Calculated properties

HSE06 hybrid DFT gives interstitial P in wurtzite AlN (P63mc) (in the lowest form on its migration path) (remark: not checked against measurements) a relaxation volume of the defect with charge -1, electron chemical potential at the VBM of 21.7 Å³ and a V_rel (q = -1, EF = CBM) of 14.7 Å³.
r2SCAN meta-GGA gives the O–O complex (O_i–O_i) in HfZrO4 (#7) (ordered phase of the alloy, minimum-energy defect configuration at each q) (remark: not checked against measurements) a relaxation volume of the defect with charge +2, electron chemical potential at the VBM of 17.5 Å³, a V_rel (q = +2, EF = CBM) of 21.7 Å³, a sensitivity of the defect formation energy to biaxial tensile strain in the (001) plane, charge state +2, electron chemical potential at the VBM of -268 meV/% and a strain derivative of the defect formation energy under uniaxial tension along [100], charge state +2, Fermi level at the VBM of -121 meV/%.